Computed values

r²SCAN predicts that interstitial O in InGaZnO4 (P2/m, monoclinic) (Ga and Zn ordered in rows, charge 0, on the O site with 1 Ga at 1.94 Å and 3 In at 2.21 to 2.23 Å, atom: O with 1 O at 1.45 Å, 1 Ga at 1.90 Å and 1 In at 2.17 Å, part of the defect) has a ground-state q_Bader(O) of -0.71 e.